According to rVV10, ordered GeS0.5Se1.5 in P-1, No. 2 (keeping the Hf2SSe3 lattice) (remark: without LO-TO splitting) has a highest phonon wavenumber at q = 0 (without LO–TO splitting) of 277 cm-1. At the GGA-PBEsol level, Pb1 S1 Se2 Te1 Zn3 in Pm, No. 6 shows an E_form of -0.49 eV atom⁻¹. According to r²SCAN, Ir3 Mn1 in Pm-3m, No. 221 has a mean atomic volume of 13.9 A^3/atom. According to GGA-PBEsol, As2 O8 Sr1 Zr1 in C2/m, No. 12 has a lowest zone-center optical phonon frequency (negative if imaginary) of -40.97 cm-1, a mean high-frequency relative permittivity of 3.367 and a long-wavelength index of refraction (isotropic average) of 1.835. According to vdW-DF3-opt1, Ca1 Sb2 Sr2 in P-3m1, No. 164 has a Debye temperature from elastic constants of 187.2 K. At the GGA-PBEsol level, Cd3 Se1 Te2 in P-4m2, No. 115 shows a mean atomic volume of 32.1 A^3/atom. At the r²SCAN level, Ga2 Ni1 Rh3 in P-3m1, No. 164 shows an electronic density of states near the Fermi level (within about 0.2 eV) of 0.491 states/eV per atom and a largest atomic spin magnetic moment of 1.043 μB. At the HSE level, Cd1 Hg1 S1 Te1 in Pmm2, No. 25 shows a calculated lowest direct band-gap energy E_dir of 0.579 eV, a hole conductivity effective mass (directional harmonic mean) of 0.155 m_0, a G_Hill of 15.46 GPa, an E_VRH of 41.88 GPa, a polycrystalline Poisson's ratio ν (Hill average) of 0.354 and a polycrystalline longitudinal elastic wave velocity v_l of 3.252 km s⁻¹. At the r²SCAN level, Bi2 Cd2 K1 Na1 in P4mm, No. 99 (keeping the KNaMg2Bi2 lattice) shows an average distance from each atom to its closest neighbor of 3.187 angstrom and a Cd-site bond length averaged over the 4 nearest neighbours of 3.040 angstrom. At the PET-MAD-S 1.6 (machine-learned potential) level, TiSnSe4 in P2221 shows a lowest zone-center optical phonon frequency (negative if imaginary) of 40.23 cm-1, a Tr(κ_L)/3 at 300 K of 1.135 W m⁻¹ K⁻¹ and a direction-averaged lattice contribution to the thermal conductivity at 300 K with every element isotopically pure of 1.151 W m⁻¹ K⁻¹. According to r²SCAN, Br1 I2 K1 in P6_3/mmc, No. 194 (remark: without LO-TO splitting) has a highest phonon wavenumber at q = 0 (without LO–TO splitting) of 187 cm-1. According to r²SCAN, Ag2 Ba2 In1 in Immm, No. 71 has an electron-phonon coupling strength λ of 0.505 and an electron mean free path (EMFP) at 300 K of 3.966 nm. According to r2SCAN+D3(BJ)+SOC, CuScCl4 in I-4 has an E_form of -1.75 eV atom⁻¹. At the HISS+SOC level, Mg1 Se3 Zn2 in P-4m2, No. 115 shows a calculated energy band gap of 2.99 eV. At the r²SCAN level, CdSnGe2As4 in I-4 shows an electronic density of states near the Fermi level (within about 0.4 eV) of 0.395 states/eV per atom and a maximum zone-centre vibrational frequency of the computational cell of 235.8 cm-1. According to GAM, Co5 Ti1 in Amm2, No. 38 (remark: doubtful) has an electronic density of states near the Fermi level (within about 0.4 eV) of 1.250 states/eV per atom, a spin polarisation in the vicinity of the Fermi level of -62.37 % and a largest atomic spin magnetic moment of 1.568 μB. According to RPA@r2SCAN, CaHgF4 in P4/mmm has a mixing energy relative to CaF2 and HgF2 in the Fm-3m structure of 6.701 meV per atom. According to MACE-MPA-0 (machine-learned potential), La1 Si3 Zn1 in I-4m2, No. 119 has a G_Hill of 20.04 GPa, an E_VRH of 55.27 GPa, a single-crystal elastic constant C11 of 102.2 GPa, a single-crystal elastic constant C12 of 72.76 GPa, a single-crystal elastic constant C13 of 60.79 GPa and a single-crystal elastic constant C33 of 94.13 GPa. At the PET-OMat-S (machine-learned potential) level, As2 Au1 Ba2 Li1 in P-6m2, No. 187 (-1% (10-10) biaxial strain) shows a lowest zone-center optical phonon frequency (negative if imaginary) of 62.30 cm-1. At the optB88-vdW level, Al1 Ge1 Pd5 in P4/mmm, No. 123 (keeping the Pd5SnGe lattice) shows a calculated energy band gap of 0.00 eV. According to HSE, Ta3Mo in Fm-3m has an electronic density of states near the Fermi level (within about 0.2 eV) of 0.890 states/eV per atom and an average Fermi velocity of 7.107 10⁵ m/s. According to PBEsol+D3(BJ), Ba2 Cd1 In2 O6 in C2/m, No. 12 has a hole conductivity effective mass (directional harmonic mean) of 1.538 m_0. At the vdW-DF-cx level, Cd2 S4 Se1 Zn3 in I-4m2, No. 119 shows a calculated energy band gap of 1.38 eV. According to HSE, Ga1 Nb1 Ru3 Ti1 in Amm2, No. 38 (+3% [001] uniaxial strain, lateral dimensions fixed) has an electronic density of states near the Fermi level (within about 0.2 eV) of 0.102 states/eV per atom, a ΔE vs. the undeformed cell of 15.76 meV per atom and a uniaxial stress σ (positive in tension) of 11.31 GPa.